First-principles data

HSE gives YSI in Pmmn a calculated E$_{gap}$ of 3.52 eV.

GGA-PBE predicts that the sodium chromium oxide NaCr$_{3}$O$_{8}$ in C2/m has a calculated E$_{gap}$ of 0.78 eV.